DFT results

| Crystal | Symmetry | Functional | Energy of mixing from TiCo2Al2 and TaCo2Al2 in the I4/mmm structure [meV/atom] | Poisson's ratio (Hill average) | Longitudinal speed of sound in a polycrystal [km/s] | Transverse speed of sound in a polycrystal [km/s] | Elastic Debye temperature [K] |
|---|---|---|---|---|---|---|---|
| orthorhombic TaTiCo4Al4 | #65 | PBEsol | -6.993 | 0.294 | 6.123 | 3.307 | 466.3 |